According to MACE-MPA-0 (machine-learned potential), PbFe₂ZrO₆ [P4/mmm] (under 6 GPa pressure) has a volume of 11.4 A^3/atom.
According to GGA-PBEsol, an ultrathin sheet of indium monoselenide (+4% uniaxial strain along the shortest lattice vector) has a computed lowest direct bandgap of 1.780 eV.
At the PET-OMat-S (machine-learned potential) level, ordered Ga₁.₅Al₀.₅O₃ [R3] (under biaxial strain of +2% in the (0001) plane) shows an energy difference ΔE with respect to the unstrained lattice of 10.42 meV per atom and a ⟨σ∥⟩ (tension positive) of 8.398 GPa.
At the PBE+D3(BJ) level, ZrPtS₄ [P2/m] (under biaxial strain of -2% in the (100) plane) shows a longest S–neighbour distance in the first coordination sphere of 2.538 Å and an εzz (z normal to the (100) plane) of 1.641 %.